Pnma NiGe(001) on I-4 Cu2ZnSnS4(100) by r²SCAN+rVV10 with HSE06 band edges (remark: this method failed a lab check: a barrier's change between two metals on one substrate) => electron Schottky barrier 0.56 eV, hole Schottky barrier 0.77 eV
CaAl2 on GaN(000-1) by r²SCAN with HSE06 band edges (remark: this method failed its lab check) => electron Schottky barrier 0.43 eV, hole Schottky barrier 2.72 eV
Cmcm FeAl6(100) on P21/m HfS3(001) by r²SCAN+rVV10 with HSE06 band edges (remark: this method failed a lab check: a barrier's change between two metals on one substrate) => electron Schottky barrier 0.17 eV, hole Schottky barrier 1.77 eV
monolayer WS2 on Ca2N by r²SCAN+rVV10 with HSE06 band edges (remark: this method failed a lab check: a barrier's change between two contacts, against spectra) => electron Schottky barrier 0.44 eV, hole Schottky barrier 1.627 eV
rutile-type GeO$_{2}$(100) with a Cu$_{3}$Au(111) overlayer by r²SCAN+rVV10 with HSE06 band edges => electron Schottky barrier -0.27 eV
Hf(0001) on HfO2(100) (polar orthorhombic hafnia structure) by r²SCAN+rVV10 with HSE06 band edges => electron Schottky barrier 1.52 eV [experimental value: Hf on HfO2: Schottky barrier for electrons = 2.15 eV (passive or anodic film on its parent metal, in electrolyte, internal photoemission)]
c-BN(110) contacted by PdCu$_{3}$ by r²SCAN with HSE06 band edges (remark: this method failed its lab check) => electron Schottky barrier 2.80 eV, hole Schottky barrier 2.98 eV
InGaAs$_{2}$(001) contacted by Mo$_{3}$Ge by r²SCAN with HSE06 band edges (remark: this method failed its lab check) => electron Schottky barrier -0.05 eV, hole Schottky barrier 0.57 eV
Te in place of Si at the interface of NiSi(001) on Si(001), 1.12×10¹⁴ per cm² by r2SCAN (remark: a nearly equal site gives another shift; an idealized interface; this method failed its lab check) => n-type Schottky barrier Φ$_{Bn}$ 0.51 eV, Schottky barrier height for holes 0.27 eV
GaN(10$\bar{1}$0) contacted by TaRu by r²SCAN with HSE06 band edges (remark: this method failed its lab check) => electron Schottky barrier 0.60 eV, hole Schottky barrier 2.55 eV
Pm-3n Mo3Ge(110) on F-43m InP(110) by r²SCAN+rVV10 with HSE06 band edges (remark: this method failed a lab check: a barrier's change between two metals on one substrate) => electron Schottky barrier 0.44 eV, hole Schottky barrier 0.94 eV
AlSb(001) contacted by Yb by r²SCAN with HSE06 band edges (remark: this method failed a lab check: a barrier's change between two contacts on one III–V crystal; this method failed a lab check: a barrier's change between two nitrides or other such compounds on Si or Ge) => electron Schottky barrier 0.37 eV, hole Schottky barrier 1.20 eV
amorphous AlTaO4 on Ge by r²SCAN with hybrid band edges (remark: a learned potential made the glass; this method failed its lab check) => electron tunneling barrier 2.208 eV, hole tunneling barrier 3.535 eV
film of ζ-Fe2N-type W$_{2}$C(101) on monoclinic CuNbO$_{3}$(110) by r²SCAN+rVV10 with HSE06 band edges (remark: this method failed a lab check: a barrier's change between two metals on one substrate) => electron Schottky barrier 0.79 eV, hole Schottky barrier 1.45 eV
a-Ta$_{0.9}$La$_{0.1}$O$_{1.75}$N$_{0.44}$/4H-SiC heterojunction by r²SCAN with hybrid band edges (remark: a learned potential made the glass; this method failed a lab check: barrier for electrons) => electron tunneling barrier -0.028 eV
film of monoclinic MoO$_{2}$(010) on monoclinic In$_{2}$Ge$_{2}$O$_{7}$(110) by r²SCAN+rVV10 with HSE06 band edges (remark: this method failed a lab check: a barrier's change between two metals on one substrate) => electron Schottky barrier 0.07 eV, hole Schottky barrier 3.80 eV
film of β-Ta$_{2}$N(10$\bar{1}$0) on orthorhombic LaGaO$_{3}$(110) by r²SCAN+rVV10 with HSE06 band edges (remark: this method failed a lab check: a barrier's change between two metals on one substrate) => electron Schottky barrier 1.29 eV, hole Schottky barrier 4.22 eV
P42/mnm MoO2(101) on P63/mmc Na3P(0001) by r²SCAN+rVV10 with HSE06 band edges (remark: this method failed a lab check: a barrier's change between two metals on one substrate) => electron Schottky barrier -0.16 eV, hole Schottky barrier 1.31 eV
film of monoclinic Pd$_{5}$B$_{2}$(100) on cubic SrTiO$_{3}$(110) by r²SCAN+rVV10 with HSE06 band edges (remark: this method failed a lab check: a barrier's change between two metals on one substrate) => electron Schottky barrier 0.15 eV, hole Schottky barrier 3.19 eV
film of tetragonal V$_{8}$N(100) on trigonal SrMg$_{2}$N$_{2}$(10$\bar{1}$1) by r²SCAN+rVV10 with HSE06 band edges (remark: this method failed a lab check: a barrier's change between two metals on one substrate) => electron Schottky barrier 0.11 eV, hole Schottky barrier 2.83 eV
a-TiO$_{2}$/SiGe$_{3}$ heterojunction by r²SCAN with hybrid band edges (remark: a learned potential made the glass; this method failed its lab check) => electron tunneling barrier 0.695 eV, hole tunneling barrier 3.148 eV
GaN(0001) contacted by HfAl$_{3}$ by r²SCAN with HSE06 band edges (remark: this method failed its lab check) => electron Schottky barrier 0.32 eV, hole Schottky barrier 2.83 eV
CoAl on β-Ga2O3(001) by r²SCAN with HSE06 band edges (remark: this method failed its lab check) => electron Schottky barrier -0.03 eV, hole Schottky barrier 4.22 eV
InGaAs$_{2}$(001) contacted by HfPt$_{3}$ by r²SCAN with HSE06 band edges (remark: this method failed its lab check) => electron Schottky barrier -0.06 eV, hole Schottky barrier 0.57 eV